Sr12Ag2MgIn (Cmmm) by GGA-PBEsol (remark: doubtful: it relaxed to a cell whose proportions differ from the given one's by over 8%) → volume 41.3 Å³/atom